First-principles data

| crystal | space group | system | functional | result |
|---|---|---|---|---|
| InGaSb2 | P3m1 | under biaxial strain of -1% in the (0001) plane | PBE | softest optical mode frequency at q = 0 (negative if unstable) 31.03 1/cm |
| AlBN2 | P3m1 | +1.2% uniaxial deformation along [0001] | PBEsol | softest optical mode frequency at q = 0 (negative if unstable) 301.4 1/cm; mean high-frequency relative permittivity 4.981; directionally averaged long-wavelength refractive index 2.232; optical birefringence (extraordinary minus ordinary) 0.027 |
| NaLiB2Br8 | Amm2 | - | PET-MAD-S 1.6 (machine-learned potential) | softest optical mode frequency at q = 0 (negative if unstable) -39.10 1/cm |
| MgS | P63mc | - | WC | softest optical mode frequency at q = 0 (negative if unstable) 67.81 1/cm |
| Ga2B2N3P | P3m1 | - | PET-OMat-S (machine-learned potential) | softest optical mode frequency at q = 0 (negative if unstable) 65.99 1/cm |
| InAlPSb | P3m1 | - | MACE-MPA-0 (machine-learned potential) | softest optical mode frequency at q = 0 (negative if unstable) 53.96 1/cm |
| GaAl3O6 | R-3 | under biaxial strain of +2% in the (0001) plane | PBEsol | softest optical mode frequency at q = 0 (negative if unstable) 204.0 1/cm; mean high-frequency relative permittivity 3.435; directionally averaged long-wavelength refractive index 1.853; optical birefringence (extraordinary minus ordinary) 0.003 |
| zinc-blende CdSe | F-43m | (111) in-plane biaxial strain of +1.5%, no out-of-plane cell relaxation | PBEsol | softest optical mode frequency at q = 0 (negative if unstable) 158.8 1/cm |